First-principles data

rev-vdW-DF2 gives the reaction hfac* + O* → CF₃C(O)CC(CF₃)O* + OH* on Ir(100) (hfac: hexafluoroacetylacetonate) (remark: this method missed its lab check; the barrier may be too low, as DFT didn't follow the whole path) an activation energy relative to the separately adsorbed reactants of 0.94 eV. rev-vdW-DF2 predicts that *MoF₆ + *SiH₃ → *MoF₅ + *SiH₃F on Si-terminated Mo₅Si₃(110) (remark: this method missed its lab check; a lower path, on which other bonds change too, may exist; further bonds break past the saddle) has an activation energy relative to the separately adsorbed reactants of 1.61 eV. RPBE//rev-vdW-DF2 predicts that the reaction Mo(C6H6)(CO)3* + O* → Mo(CO)3* + cyclo[CH(O)CHCHCHCHCH]* on Mo(110) precovered with 9.1 O per nm² (surface cell area 1.75 nm²) (remark: the path's real top is probably higher; only an estimate, as no saddle converged) has an activation energy relative to the separately adsorbed reactants of 4.38 eV. r2SCAN+rVV10//rev-vdW-DF2 gives the reaction ZrI₄* + AlI₂* → AlI₃* + ZrI₃* on D0₂₃-structured ZrAl₃(110) with Al termination (remark: the same calculation in rev-vdW-DF2 missed its lab check; only an estimate, as no saddle converged; further bonds break past the saddle) an activation energy relative to the separately adsorbed reactants of 0.56 eV. optB88-vdW//rev-vdW-DF2 gives the reaction Ru(C2H5)Cp(CO)2* + O* → Ru(cyclo[CCHCHCHCH])(C2H5)(CO)2* + OH* on Ru(0001) precovered with 7.5 O per nm² (1.59 nm² cell) (remark: the same calculation in rev-vdW-DF2 missed its lab check on clean surfaces' barriers; an adsorbed state may be short-lived) an activation energy relative to the separately adsorbed reactants of 0.91 eV. rev-vdW-DF2 predicts that SiH₄* + F* → SiH₃* + HF* on Rh(111) predosed to 11.9 F per nm² (surface cell area 1.01 nm²) (remark: this method missed its lab check on clean surfaces' barriers; it may split as it lands; a lower path, on which other bonds change too, may exist) has an activation energy relative to the separately adsorbed reactants of 0.89 eV. RPBE//rev-vdW-DF2 gives the Pt(111) surface reaction step Zn(C₂H₅)(s) + PtF₆(s) → Zn(C₂H₅)F(s) + PtF₅(s), with (s) denoting an adsorbed surface species (remark: the path may rise further; a lower minimum lies just before the saddle; only an estimate, as no saddle converged; further bonds break past the saddle) an activation energy relative to the separately adsorbed reactants of 0.46 eV.